Relaxed structures from a DFT study of these cases:
- cleavage on the (101) plane of PtSi (Pnma); MnP-type structure, axes b < a < c, cut between atomic planes 0.78 Å apart, with Si outermost on both sides
- the (101) surface of PtSi (Pnma); MnP-type structure, axes b < a < c, cut between atomic planes 0.78 Å apart, with Si outermost on both sides

They can include metastable forms, forms that only their symmetry keeps from distorting, and reference structures, such as a clean host or a free molecule. Many lattices were held, and may come from another functional. Learned potentials proposed many of the starting structures, and made any amorphous part.

A slab (16 Pt and 16 Si atoms), relaxed in r2SCAN with the first 8 atoms held:
32
Lattice="3.6102 0 0 0 8.1804 0 0 0 27.3" pbc="T T F"
Si 2.708 2.488 12.001
Si 2.708 5.863 12.675
Pt 2.708 0.093 12.833
Pt 0.903 4.236 12.888
Pt 2.708 2.504 14.416
Pt 0.903 6.647 14.472
Si 0.903 0.877 14.63
Si 0.903 4.252 15.304
Si 0.903 1.328 6.262
Pt 2.708 2.878 6.37
Pt 0.903 7.098 6.484
Si 0.903 4.712 6.968
Si 2.708 6.74 7.878
Si 2.708 2.024 8.53
Pt 2.708 4.429 8.812
Pt 0.903 0.483 8.854
Pt 2.708 6.86 10.332
Pt 0.903 2.807 10.443
Si 0.903 5.218 10.484
Si 0.903 0.409 11.221
Si 2.708 6.331 16.084
Si 2.708 1.522 16.82
Pt 2.708 3.934 16.861
Pt 0.903 8.061 16.972
Pt 0.903 2.311 18.493
Pt 2.708 6.257 18.45
Si 0.903 4.716 18.775
Si 0.903 0 19.426
Si 2.708 2.028 20.337
Pt 2.708 7.823 20.821
Pt 0.903 3.862 20.935
Si 2.708 5.412 21.042

A slab (16 Pt and 16 Si atoms), relaxed in r2SCAN with the first 8 atoms held:
32
Lattice="3.6102 0 0 0 8.1804 0 0 0 28.1" pbc="T T F"
Pt 2.708 6.834 12.749
Pt 0.903 2.797 12.805
Si 0.903 5.207 12.962
Si 0.903 0.402 13.637
Si 2.708 2.488 14.416
Si 2.708 5.863 15.091
Pt 2.708 0.093 15.248
Pt 0.903 4.236 15.304
Si 2.708 3.106 6.375
Si 2.708 6.479 6.825
Pt 0.903 4.786 7.123
Pt 2.708 0.701 7.224
Si 0.903 1.371 8.708
Pt 2.708 3.069 8.799
Pt 0.903 7.116 8.763
Si 0.903 4.758 9.521
Si 2.708 6.83 10.332
Si 2.708 2.021 11.013
Pt 0.903 0.401 11.221
Pt 2.708 4.454 11.213
Pt 2.708 2.489 16.832
Pt 0.903 6.616 16.84
Si 0.903 0.869 17.04
Si 0.903 4.241 17.721
Si 2.708 6.312 18.532
Si 2.708 1.519 19.345
Pt 2.708 3.955 19.29
Pt 0.903 8.002 19.254
Pt 0.903 2.189 20.829
Pt 2.708 6.285 20.93
Si 0.903 4.591 21.228
Si 0.903 7.964 21.678

A slab (16 Pt and 16 Si atoms), relaxed in r2SCAN with the first 8 atoms held:
32
Lattice="3.6102 0 0 0 8.1804 0 0 0 28.1" pbc="T T F"
Pt 2.707 6.834 12.748
Pt 0.902 2.796 12.804
Si 0.902 5.207 12.962
Si 0.902 0.401 13.636
Si 2.707 2.488 14.416
Si 2.707 5.863 15.09
Pt 2.707 0.093 15.248
Pt 0.902 4.236 15.304
Si 0.91 2.394 6.536
Si 2.711 6.451 6.821
Pt 2.712 0.713 7.204
Pt 0.906 4.794 7.168
Pt 2.705 3.025 8.756
Pt 0.899 7.118 8.757
Si 0.901 1.341 8.888
Si 0.903 4.74 9.513
Si 2.703 6.802 10.322
Si 2.708 2.029 10.999
Pt 0.905 0.385 11.233
Pt 2.709 4.447 11.198
Pt 2.707 2.504 16.819
Pt 0.901 6.622 16.855
Si 0.902 0.861 17.054
Si 0.901 4.267 17.73
Si 2.706 6.329 18.538
Si 2.708 1.548 19.164
Pt 2.706 3.951 19.294
Pt 0.903 8.045 19.298
Pt 0.901 2.178 20.849
Pt 2.707 6.274 20.882
Si 0.901 4.619 21.231
Si 2.706 0.495 21.515

A slab (32 Pt and 32 Si atoms), relaxed in r2SCAN with the first 16 atoms held:
64
Lattice="7.2203 0 0 0 8.1804 0 0 0 28.1" pbc="T T F"
Pt 2.707 6.834 12.748
Pt 6.317 6.834 12.748
Pt 0.902 2.796 12.804
Pt 4.512 2.796 12.804
Si 0.902 5.207 12.962
Si 4.512 5.207 12.962
Si 0.902 0.401 13.636
Si 4.512 0.401 13.636
Si 2.707 2.488 14.416
Si 6.317 2.488 14.416
Si 2.707 5.863 15.09
Si 6.317 5.863 15.09
Pt 2.707 0.093 15.248
Pt 6.317 0.093 15.248
Pt 0.902 4.236 15.304
Pt 4.512 4.236 15.304
Si 0.892 2.424 6.547
Si 4.502 2.424 6.547
Si 2.708 6.476 6.826
Si 6.318 6.476 6.826
Pt 2.702 0.745 7.213
Pt 6.312 0.745 7.213
Pt 0.906 4.831 7.177
Pt 4.516 4.831 7.177
Pt 2.727 3.049 8.771
Pt 6.338 3.049 8.771
Pt 0.899 7.147 8.767
Pt 4.509 7.147 8.767
Si 0.915 1.368 8.897
Si 4.525 1.368 8.897
Si 0.902 4.767 9.518
Si 4.512 4.767 9.518
Si 2.706 6.823 10.329
Si 6.316 6.823 10.329
Si 2.709 2.035 11.01
Si 6.319 2.035 11.01
Pt 0.903 0.389 11.231
Pt 4.514 0.389 11.231
Pt 2.702 4.458 11.192
Pt 6.312 4.458 11.192
Pt 2.706 2.5 16.821
Pt 6.316 2.5 16.821
Pt 0.907 6.611 16.86
Pt 4.517 6.611 16.86
Si 0.901 0.854 17.042
Si 4.511 0.854 17.042
Si 0.904 4.246 17.723
Si 4.514 4.246 17.723
Si 2.707 6.303 18.534
Si 6.317 6.303 18.534
Si 2.695 1.521 19.155
Si 6.305 1.521 19.155
Pt 2.71 3.923 19.285
Pt 6.32 3.923 19.285
Pt 0.882 8.02 19.28
Pt 4.492 8.02 19.28
Pt 0.907 2.144 20.838
Pt 4.517 2.144 20.838
Pt 2.703 6.239 20.875
Pt 6.313 6.239 20.875
Si 0.902 4.594 21.226
Si 4.512 4.594 21.226
Si 2.718 0.465 21.505
Si 6.328 0.465 21.505

A slab (32 Pt and 32 Si atoms), relaxed in r2SCAN with the first 16 atoms held:
64
Lattice="7.2203 0 0 0 8.1804 0 0 0 29" pbc="T T F"
Si 0.901 0.402 12.962
Si 4.511 0.402 12.962
Si 2.706 2.488 13.742
Si 6.316 2.488 13.742
Si 2.706 5.863 14.416
Si 6.316 5.863 14.416
Pt 2.706 0.093 14.574
Pt 6.316 0.093 14.574
Pt 0.901 4.236 14.63
Pt 4.511 4.236 14.63
Pt 2.706 2.504 16.158
Pt 6.316 2.504 16.158
Pt 0.901 6.647 16.213
Pt 4.511 6.647 16.213
Si 0.901 0.877 16.371
Si 4.511 0.877 16.371
Si 6.316 5.599 7.044
Si 0.863 1.351 7.941
Si 4.549 1.351 7.941
Pt 6.316 3.101 8.05
Pt 2.706 2.889 8.131
Pt 0.714 7.092 8.169
Pt 4.698 7.092 8.169
Si 0.934 4.7 8.759
Si 4.478 4.7 8.759
Si 2.706 6.871 9.54
Si 6.316 6.815 9.79
Si 6.316 2.03 10.183
Si 2.706 2.02 10.274
Pt 2.706 4.462 10.54
Pt 0.903 0.464 10.572
Pt 4.508 0.464 10.572
Pt 6.316 4.441 10.594
Pt 2.706 6.871 12.057
Pt 6.316 6.865 12.14
Pt 0.912 2.791 12.167
Pt 4.499 2.791 12.167
Si 0.923 5.212 12.242
Si 4.488 5.212 12.242
Si 0.887 4.254 17.036
Si 4.524 4.254 17.036
Si 2.706 6.329 17.822
Si 6.316 6.326 17.864
Si 6.316 1.522 18.545
Si 2.706 1.531 18.566
Pt 2.706 3.958 18.569
Pt 6.316 3.953 18.636
Pt 0.904 8.034 18.662
Pt 4.507 8.034 18.662
Pt 0.914 2.223 20.15
Pt 4.497 2.223 20.15
Pt 2.706 6.181 20.175
Pt 6.316 6.299 20.263
Si 0.848 4.668 20.602
Si 4.563 4.668 20.602
Si 0.854 8.012 21.099
Si 4.558 8.012 21.099
Si 2.706 1.832 21.866
Pt 6.316 0.371 22.475
Pt 2.706 7.711 22.529
Pt 1.277 3.606 22.632
Pt 4.134 3.606 22.632
Si 6.316 2.685 22.799
Si 2.706 5.426 23.191

A slab (32 Pt and 32 Si atoms), relaxed in r2SCAN with the first 16 atoms held:
64
Lattice="3.6102 0 0 0 16.3607 0 0 0 28.1" pbc="T T F"
Pt 2.707 6.834 12.748
Pt 2.707 15.014 12.748
Pt 0.902 2.796 12.804
Pt 0.902 10.976 12.804
Si 0.902 5.207 12.962
Si 0.902 13.387 12.962
Si 0.902 0.401 13.636
Si 0.902 8.582 13.636
Si 2.707 2.488 14.416
Si 2.707 10.668 14.416
Si 2.707 5.863 15.09
Si 2.707 14.043 15.09
Pt 2.707 0.093 15.248
Pt 2.707 8.273 15.248
Pt 0.902 4.236 15.304
Pt 0.902 12.416 15.304
Si 0.892 2.396 6.535
Si 0.892 10.577 6.535
Si 2.711 6.454 6.818
Si 2.711 14.635 6.818
Pt 2.703 0.715 7.2
Pt 0.911 4.799 7.167
Pt 2.703 8.896 7.2
Pt 0.911 12.979 7.167
Pt 2.736 3.026 8.755
Pt 0.904 7.121 8.756
Pt 2.736 11.207 8.755
Pt 0.904 15.302 8.756
Si 0.921 1.344 8.888
Si 0.921 9.524 8.888
Si 0.905 4.744 9.513
Si 0.905 12.925 9.513
Si 2.709 6.805 10.321
Si 2.709 14.985 10.321
Si 2.711 2.03 10.997
Si 2.711 10.21 10.997
Pt 0.905 0.386 11.232
Pt 2.702 4.449 11.196
Pt 0.905 8.567 11.232
Pt 2.702 12.629 11.196
Pt 2.704 2.503 16.82
Pt 2.704 10.683 16.82
Pt 0.907 6.621 16.856
Pt 0.907 14.801 16.856
Si 0.899 0.859 17.055
Si 0.899 9.039 17.055
Si 0.9 4.265 17.731
Si 0.9 12.445 17.731
Si 2.705 6.325 18.539
Si 2.705 14.506 18.539
Si 2.688 1.545 19.164
Si 2.688 9.725 19.164
Pt 2.706 3.948 19.296
Pt 0.873 8.043 19.296
Pt 2.706 12.128 19.296
Pt 0.873 16.223 19.296
Pt 0.906 2.174 20.852
Pt 2.699 6.271 20.885
Pt 0.906 10.354 20.852
Pt 2.699 14.451 20.885
Si 0.898 4.615 21.233
Si 0.898 12.795 21.233
Si 2.717 0.493 21.517
Si 2.717 8.673 21.517

A slab (32 Pt and 32 Si atoms), relaxed in r2SCAN with the first 16 atoms held:
64
Lattice="3.6102 0 0 0 16.3607 0 0 0 30.4" pbc="T T F"
Si 2.708 2.488 13.528
Si 2.708 10.669 13.528
Si 2.708 5.863 14.202
Si 2.708 14.044 14.202
Pt 2.708 0.094 14.36
Pt 0.903 4.236 14.416
Pt 2.708 8.274 14.36
Pt 0.903 12.417 14.416
Pt 2.708 2.504 15.944
Pt 2.708 10.685 15.944
Pt 0.903 6.647 16
Pt 0.903 14.827 16
Si 0.903 0.877 16.157
Si 0.903 9.058 16.157
Si 0.903 4.252 16.832
Si 0.903 12.433 16.832
Si 0.903 1.321 7.793
Si 0.903 9.501 7.793
Pt 2.708 2.871 7.894
Pt 2.708 11.051 7.894
Pt 0.903 7.09 8.008
Pt 0.903 15.27 8.008
Si 0.903 4.704 8.493
Si 0.903 12.884 8.493
Si 2.708 6.736 9.404
Si 2.708 14.916 9.404
Si 2.708 2.022 10.055
Si 2.708 10.202 10.055
Pt 2.708 4.428 10.338
Pt 2.708 12.608 10.338
Pt 0.903 0.481 10.378
Pt 0.903 8.661 10.378
Pt 2.708 6.86 11.857
Pt 2.708 15.04 11.857
Pt 0.903 2.806 11.969
Si 0.903 5.217 12.011
Pt 0.903 10.986 11.969
Si 0.903 13.397 12.011
Si 0.903 0.41 12.748
Si 0.903 8.59 12.748
Si 2.708 6.331 17.612
Si 2.708 14.511 17.612
Si 2.708 1.524 18.349
Si 2.708 9.704 18.349
Pt 2.708 3.935 18.391
Pt 2.708 12.115 18.391
Pt 0.903 8.061 18.502
Pt 0.903 16.242 18.502
Pt 0.903 2.313 20.022
Pt 2.708 6.26 19.982
Pt 0.903 10.493 20.022
Pt 2.708 14.44 19.982
Si 0.903 4.719 20.305
Si 0.903 12.899 20.305
Si 0.903 0.004 20.956
Si 0.903 8.185 20.956
Si 2.708 2.037 21.866
Si 2.708 10.217 21.866
Pt 2.708 7.831 22.352
Pt 2.708 16.011 22.352
Pt 0.903 3.869 22.466
Pt 0.903 12.05 22.466
Si 2.708 5.42 22.567
Si 2.708 13.6 22.567
